DFT results

We ran rev-vdW-DF2//r2SCAN+rVV10 on the reaction CH3S* + H2 → MeSH + H* at a full inhibitor layer of methanethiol (bound by MeSH → CH3S* + ½ H2; 7.8 per nm²) on bare Mo(110) slab (1.54 nm² supercell) (remark: r2SCAN+rVV10 missed its lab check on layers' densities and losses) and found that its barrier height measured from the adsorbed state is 1.03 eV, its transition-state energy relative to the separated reactants is 0.98 eV, its energy of the adsorbed products relative to the separated reactants is 0.84 eV, its reaction energy including product desorption, relative to the separated reactants is 1.26 eV, its overall energy change from isolated reactants to isolated products (with annealing of the surface) is 0.77 eV and its ΔE_des (gaseous product) is 0.42 eV. When gaseous Ir(O2CH)2⁺ (triplet, cation of: bis(formato)iridium) is calculated with ωB97X-D3(BJ), the Hirshfeld partial charge on iridium is 0.80 e, the Hirshfeld charge on each formato ligand is 0.10 e, the Hirshfeld spin density on Ir is 1.78 and the Hirshfeld spin population on each formato ligand is 0.11. We ran RPBE on r2SCAN+rVV10 geometries on one Na atom on free-standing pristine monolayer h-BN, at 4% biaxial tension (remark: the same calculation in r2SCAN+rVV10 missed its lab check) and found that its depth of the deepest binding site below the free-atom energy (positive if bound) is -0.02 eV and its energy at the penetration transition state, referenced to the free atom is 8.43 eV. We ran r2SCAN ΔSCF on r2SCAN+rVV10 geometries on a surface O atom (bonded to 2 H and Hf; donating an H bond to Cl; 0.4 Å above the adsorbate-free surface's top heavy atom) beside intact adsorbed TaCl5 on hydroxylated monoclinic HfO2 (-111) facet with 2.3 terminal OH and 2.3 μ-OH groups per nm² (surface coverage 0.76 nm⁻²) (remark: its lab check passed, but had no case like this; a bond of the surface opens) and found that its O 1s binding energy (referenced to the vacuum level of the adsorbate-free surface, calibrated to one measured line) is 538.86 eV, its O 1s chemical shift referenced to the substrate's own O 1s line is 3.66 eV, its initial-state O 1s chemical shift referenced to the substrate signal is 1.66 eV and its O 1s final-state shift vs. the substrate line is 2.00 eV. We ran LAK on r2SCAN geometries on a Zn atom (bonded to 4 O; 3.54 Å from the defect) at an O vacancy holding one H (charge +1; as H on metal; the missing O was bonded to 1 In, 1 Ga and 2 Zn; nearest metals Zn at 2.0 Å, Zn at 2.0 Å, In at 2.5 Å, Ga at 2.9 Å and Ga at 3.2 Å) in amorphous 3:1:2 indium-gallium-zinc oxide (remark: such values missed their lab check; a learned potential made the glass) and found that its zinc-67 quadrupolar coupling C_Q is -14.5 MHz. When a Zn atom (bonded to 4 O; 3.76 Å from the defect) at interstitial H (charge +1; as a hydroxyl; nearest metals Zn at 2.3 Å, Ga at 2.4 Å, In at 2.5 Å, In at 2.8 Å and Zn at 3.0 Å) in InGaZnO4 quenched into the amorphous state at 3 K ps⁻¹ is calculated with r2SCAN meta-GGA (remark: such values missed their lab check; a learned potential made the glass; includes a lasting rearrangement of the glass), the zinc-67 quadrupolar coupling C_Q is -21.0 MHz and the EFG asymmetry parameter η is 0.56. When vacancy-compensated Mg-doped Pca2₁ ZrO2, Mg on 3.12% of cation sites and vacancies on 1.56% of O sites (σ = 0, Zr31MgO63 SQS (one configuration), monodomain, direction 1 = longest axis, direction 3 = +P defined from the fluorite structure) is calculated with HSE06 hybrid DFT (remark: not checked against measurements), the e33 is -1.24 C/m2, the e31 is -1.86 C/m2, the e32 is -1.74 C/m2, the e15 is -0.31 C/m2 and the e24 is 0.62 C/m2. When the Al adatom on Al/Hf-terminated CrB-type HfAl(001) (ideal cut) is calculated with RPBE (remark: not checked against measurements; uses lower magnetic states in which it wasn't relaxed; this ideal face wouldn't be stable in equilibrium), the effective formation energy with chemical potentials set by the stoichiometric bulk crystal at 300 °C is -0.21 eV. We ran r2SCAN meta-GGA on a primary knock-on oxygen atom in magnesium oxide (MgO) (Fm-3m) (184-atom simulation box at 0 K, individual trajectory at recoil energy 27.1 eV, 6 bonded Mg neighbours, impulse along [-0.73 -0.14 -1] at 37° to the direction towards one of them, O atom 2.9 Å forward along the recoil axis and 0.6 Å off it) (remark: not checked against measurements) and found that its stored energy of the relaxed damage is 10.04 eV. When an O atom (bonded to 2 Ga; 2.79 Å from the defect) at an O vacancy (charge 0; the missing O was bonded to 1 Ga and 3 Zn; nearest metals Zn at 1.5 Å, Ga at 1.7 Å, Zn at 1.8 Å, Zn at 2.5 Å and Ga at 3.3 Å) in amorphous gallium-zinc oxide (1:1 Ga:Zn) is calculated with r2SCAN meta-GGA (remark: not checked against measurements; a learned potential made the glass; with the core hole its sign may differ), the initial-state ΔBE(O 1s) vs. the O mean in the defect-free film is -0.83 eV and the change in the atom's initial-state O 1s binding energy on introducing the defect is -0.28 eV. We ran HSE06 ΔSCF on r2SCAN+rVV10 geometries on a C atom (in C4H10AlO; bonded to 3 H and Al) of the adsorbed product of the step O-H* + AlMe2(OiPr) → O-AlMe(OiPr)* + CH4 on hydroxylated α-Al2O3(0001), with 15.3 bridging OH per nm² (coverage 0.73 per nm²) (remark: its lab check passed, but had no case like this; the product may have lower forms) and found that its C 1s binding energy (referenced to the vacuum level of the adsorbate-free surface, calibrated to one measured line) is 287.47 eV. When interstitial hydrogen in amorphous indium gallium oxide (In:Ga = 2:1) (charge +1, hydroxyl O bonded to Ga at 1.98 and 2.10 Å and In at 2.14 Å, next O at 1.66 Å from H) is calculated with r2SCAN meta-GGA (remark: a learned potential made the glass; this method's wavenumbers just missed their lab check), the ν_O-H (harmonic) is 2915 1/cm, the d(O–H) is 1.005 Å and the net Bader charge of H is 0.64 e.